Zn$_{2}$Li$_{3}$SbO$_{6}$ (space group C2/m) was studied in DFT (r2SCAN), where its total magnetic moment per atom equals 0.00 Bohr magnetons per atom.
Within HSE06 with spin-orbit coupling, Ag2HgSiSe3S (space group Cm) is found to have an offset of the lowest direct bandgap above the fundamental bandgap (HSE06 hybrid functional with spin–orbit interaction) of 0.09 eV and a HSE06 band gap reduction due to spin-orbit coupling of 0.02 eV.
Within hybrid DFT (HSE06), B20 ruthenium monosilicide is found to have a K$_{HSE06}$ of 242 GPa, a HSE06 shear modulus G of 129 GPa and a modulus of elasticity (HSE06) of 329 GPa.
a (061)-oriented TlCu$_{2}$Th$_{2}$ surface (space group Cmmm) was studied in DFT (r2SCAN), where its surface formation energy equals 1.21 J m-2.
Ir$_{2}$Ba (space group P6/mmm) was studied in DFT (r2SCAN), where its total magnetic moment per atom equals 0.00 Bohr magnetons per atom.
Within DFT-PBEsol, a (110)-oriented V$_{2}$Nb$_{5}$ surface (space group I4/mmm) is found to have a work function φ of 4.60 eV.
Within r2SCAN+rVV10, the neutral Zn vacancy (VZn) in ZnAgCa (space group C2/m) is found to have a change in total supercell magnetisation on introducing a vacancy of 0.00 μ_B.
Within DFT (r2SCAN), a (112)-oriented Cu$_{4}$La$_{3}$Ge$_{4}$ surface (space group Immm) is found to have a surface formation energy of 1.17 J m-2.
ordered CdTe$_{0.2}$S$_{0.8}$ (space group I$\bar{4}$m2) was studied in r2SCAN+rVV10, where its ρ$_{calc}$ equals 5.08 g/cm3, its decomposition energy (negative if stable) equals 23 meV/atom and its atomization energy per atom equals 2.85 eV per atom.
CaGeSe2 (space group Pm) was studied in hybrid DFT (HSE06), where its computed minimum direct energy gap equals 1.14 eV and its computed band-gap energy (incl. SOC) equals 1.04 eV.
a (11$\bar{2}$0)-oriented FeMn$_{3}$S$_{6}$ surface (space group R$\bar{3}$) was studied in r2SCAN+rVV10, where its surface formation energy equals 0.70 J m-2.
Ti$_{20}$CaBa$_{7}$O$_{36}$ (space group P1) was studied in r2SCAN+U, where its bulk modulus equals 152 GPa.